First-principles data

## In$_4$GaPAs$_4$ (R3m, rhombohedral), under biaxial strain of +4.5% in the (0001) plane
DFT (r2SCAN) results
remark: without LO-TO splitting
highest optical phonon frequency at Γ: 338 cm-1

## HgF (I4/mmm)
B1WC results
calculated E$_{gap}$: 2.11 eV

## Hf$_2$Ta$_2$CN$_2$ (Imm2, orthorhombic)
HISS results
DOS within ~0.2 eV of E$_F$: 0.227 states/eV per atom

## Cu$_2$CdSiSTe$_2$Se (Cm, monoclinic)
hybrid DFT (HSE06) results
formation energy per atom: -0.42 eV per atom

## ordered Ba$_{0.5}$Ca$_{0.5}$Se (P6$_3$/mmc, hexagonal)
DFT (r2SCAN) results
frequency of the lowest Γ-point optical mode (negative values denote imaginary frequencies): 52.86 cm-1
average lattice thermal conductivity at 300 K: 3.939 W m⁻¹ K⁻¹
in-plane (⊥ c) lattice thermal conductivity at 300 K: 3.919 W m⁻¹ K⁻¹
c-axis phonon thermal conductivity κ$_{ph}$ at T = 300 K: 3.980 W m⁻¹ K⁻¹
average lattice thermal conductivity of the isotopically pure crystal at 300 K: 4.054 W m⁻¹ K⁻¹

## Ca$_2$La$_4$CoNi$_3$ intermetallic (Cm, monoclinic), under biaxial strain of -2% in the (001) plane
r2SCAN+SOC results
V/N: 26.2 Å3/atom

## Zr2PtSi2 (P4/mbm)
DFT (r2SCAN) results
D$_{calc}$: 8.566 g/cm³
nearest-neighbor distance averaged over all atoms: 2.537 angstrom
a: 6.383 angstrom
cell length c: 4.128 angstrom
Pt-site bond length averaged over the 4 nearest neighbours: 2.500 angstrom

## AgCo$_7$ intermetallic (P4/mmm, tetragonal)
vdW-DF-cx results
net magnetic moment μ: 1.42 μB per atom